- reaction Si(CH3)3(OCH(CH2N(CH3)2)(CH3))* → dmap* + Si(CH3)3* on Cu(111), dmap: 1-dimethylamino-2-propoxide: rev-vdW-DF2 d(O–Si) at the transition state for the bond being cleaved 2.15 Å, transition-state imaginary-mode wavenumber with immobile slab atoms, sign dropped 130 cm^-1, total net Bader charge of the adsorbed species in the TS geometry -0.30 e, ZPE(TS) − ZPE(reactant state) -0.05 eV
- SiI3OC(CH3)(CHC(CH3)(O))(ads) → acac(ads) + SiI3(ads) on CoSi2(110) (Co/Si-terminated), acac: acetylacetonate: rev-vdW-DF2 (remark: a lower path, on which other bonds change too, may exist) d(O–Si) at the transition state for the bond being cleaved 2.01 Å, transition-state imaginary-mode wavenumber with immobile slab atoms, sign dropped 61 cm^-1, total net Bader charge of the adsorbed species in the TS geometry -2.05 e, ZPE(TS) − ZPE(reactant state) -0.05 eV